DFT results

HfO2 [Pmn2_1, no. 31], at 300 kelvin | r²SCAN | third-order anharmonic force in classically sampled thermal configurations as a percent of the harmonic force: 12 | percent of heat-carrying phonon scattering due to four-phonon processes: 4 | off-diagonal contribution to lattice thermal conductivity in percent: 2
Na6Ge2S7 [C2/c, no. 15], holes | r²SCAN with spin–orbit coupling (remark: The holes are so heavy that they may hop rather than move in bands, which the calculation assumes) | Seebeck coefficient at 300 K and a carrier concentration of 1e+18 cm⁻³: 701 uV/K | Seebeck coefficient at 300 K and a carrier concentration of 1e+19 cm⁻³: 503 uV/K | Seebeck coefficient at 300 K and a carrier concentration of 1e+20 cm⁻³: 305 uV/K | Seebeck coefficient at 300 K and a carrier concentration of 1e+21 cm⁻³: 119 uV/K